Computed values

SrCaTeSe (space group R3m), Fe on Ca's site, in the growth that favours it most by r2SCAN+rVV10 with HSE06 band edges => E_form at the VBM (q = +2) 1.10 eV, E_form at the VBM (q = +1) 0.77 eV, E_form at the VBM (q = 0) 1.26 eV, E_form at the VBM (q = -1) 3.00 eV, E_form at the VBM (q = -2) 5.97 eV